Computed values

At the r²SCAN+rVV10 level, tetragonal YAgTe2 in No. 113 shows a theoretical minimum direct band gap of 1.197 eV.
At the r2SCAN meta-GGA level, the (010) facet of monoclinic SnGeS2 in No. 8 (film 5.8 angstroms in thickness) (remark: doubtful: it includes the strain energy of another functional's geometry) shows a surface formation energy of 0.3 J/m^2.
At the r²SCAN+D4 level, the (010) surface of BiSb3Se2Te4 in Cm (6.3 Å film) shows a valence band maximum below the vacuum level of 4.8 eV.
At the DFT (PBEsol) level, triclinic Li4H4SeSO10 in No. 1 shows a mean interatomic distance between sulfur and its 4 nearest neighbouring atoms of 1.490 Å.
At the WC level, orthorhombic Ti2SnO6 in No. 21 shows a formation energy of -2.4 eV/atom.
According to DFT-LDA, monoclinic KTl2Bi3S6 in No. 12 has a conduction-band effective mass of 0.19 m_0.
At the DFT (PBEsol) level, a neutral Si-on-Pd antisite (Si_Pd) in rhombohedral RuPdSi4 in No. 166 (24-atom simulation cell) shows a density of states N(E) averaged over approximately EF ± 0.4 eV of 0.362 states/eV per atom.
At the r2SCAN meta-GGA level, a neutral As vacancy defect (v_As) in cubic In4AsP3 in No. 215 (32 atoms per supercell, pure elements as reference) shows a formation energy E_f of 3.2 eV.